Task: estimate the r2SCAN on r2SCAN+rVV10 geometries result for a surface Si atom (bonded to 3 Si, and to W of the adsorbate; 0.2 Å below the adsorbate-free surface's top heavy atom; one of 2 alike) beside reacted WCl5 (split into Cl3W (on Si) and 2 × Cl (on Si)) on bare Si(100), with buckled dimers (p(2×2)) (coverage 0.85 per nm²) (remark: other products may be lower).
Answer: ground-state q<sub>Bader</sub>(Si) -0.04 e and Bader charge on core-ionised Si, counting the hole's positive charge -1.14 e